Simulation summary

| crystal | space group | theory | remark | mixing energy relative to As$_{2}$O$_{3}$ and As$_{2}$S$_{3}$ in the C2 structure [meV atom⁻¹] |
|---|---|---|---|---|
| As$_{2}$S$_{2}$O | C2 | rev-vdW-DF2 | doubtful: the cell and its end members may not have kept one structure | 74.59 |
| As$_{2}$SO$_{2}$ | C2 | PBEsol+D3(BJ) | doubtful: it includes the strain energy of another functional's geometry | 64.18 |